DFT results

(101)-oriented InZn2Hf3 surface [No. 123], 11.7 Å thick film; HSE06 hybrid DFT; theoretical band gap Eg 0.00 eV
Ag2HgSnSe2Te2 [C2], Cu substituting for Ag, 1 in 8; GGA-PBEsol; substitution energy -0.10 eV
Ru2Ca2O7 [No. 141], Pb-on-Ru substitution (Pb_Ru), substitution level 1/8; PET-MAD-S 1.6 (machine-learned potential); substitution energy 1.22 eV
hexagonal Ga2S3 [P61], Na substituting for Ga (site 2 of 2), 1 in 12; HSE06 hybrid DFT; substitution energy 0.68 eV
NiS6F2 [No. 2]; DFT-LDA; heat of formation -0.71 eV/atom
FeWO4Cl [P4/nmm], sheet, 1 layer; PBEsol+U (remark: not the ground state); max. atomic spin moment ms 4.301 Bohr magnetons
CdPb2O2I2 [No. 12]; r²SCAN+rVV10; harmonic mean of the directional hole effective masses 1.075 m0
CaGe2P2 [R-3m], sheet, 1 layer; PET-OMat-S (machine-learned potential) (remark: doubtful: it includes the strain energy of another functional's geometry); heat of formation -0.40 eV/atom
ordered Ga0.875Al0.125As [No. 42], In-on-Ga substitution (In_Ga) (site 2 of 3), substitution level 1/14; HSE06 hybrid DFT; theoretical largest energy gap near the Fermi level 1.440 eV; theoretical HOMO-LUMO energy gap ΔEHL 1.440 eV
(010)-oriented Al2GaRu3 surface [No. 65], 19.0 Å thick film; r2SCAN meta-GGA; γ_surf 2.52 J/m2
Ni2PTe2 [No. 194]; r²SCAN+rVV10; mean density of states in a window of roughly ±0.2 eV centred on EF 0.510 states/eV per atom
epsilon1-Cu3Ge [No. 59]; vdW-DF3-opt1; mean density of states in a window of roughly ±0.2 eV centred on EF 0.278 states/eV per atom